Hg3 Mg1 O4 [Pm] / PBEsol / average nearest-neighbor distance at the 4-coordinate Hg site 2.257 angstrom
Hg2SSe [Cm] / r2SCAN / average nearest-neighbor distance at the 4-coordinate Hg site 2.628 angstrom
MgHg3S2Se2 [Cm] / PBEsol / average nearest-neighbor distance at the 4-coordinate Hg site 2.598 angstrom
Hg4SSeTe2 [Cm] / PBEsol / average nearest-neighbor distance at the 4-coordinate Hg site 2.720 angstrom
Hg6 S2 Se3 Te1 [P2] / r2SCAN / average nearest-neighbor distance at the 4-coordinate Hg site 2.820 angstrom
Hg2 S3 Se1 Zn2 [Pm] / PBE / average nearest-neighbor distance at the 4-coordinate Hg site 2.595 angstrom
Hg5 S4 Se4 Zn3 [Cm] / r2SCAN / average nearest-neighbor distance at the 4-coordinate Hg site 2.603 angstrom
Cd1 Cu4 Hg1 Se8 Si2 [Pm] / PBEsol / average nearest-neighbor distance at the 4-coordinate Hg site 2.672 angstrom
Hg5 Pb1 S2 Se4 [Cm] / PBEsol / average nearest-neighbor distance at the 4-coordinate Hg site 2.636 angstrom
MgHg3ZnTe5 [Cm] / PBEsol / average nearest-neighbor distance at the 4-coordinate Hg site 2.819 angstrom
Hg2 Se1 Te1 [P2] / PBEsol / average nearest-neighbor distance at the 4-coordinate Hg site 2.846 angstrom